compound & symmetry & system & functional & computed VBM–CBM gap [eV] \\
\hline
Ca$_{2}$O$_{6}$PbSn & I4/m, no. 87 & constrained to the Ca$_{2}$PbTiO$_{6}$ lattice & PBEsol & 1.29 \\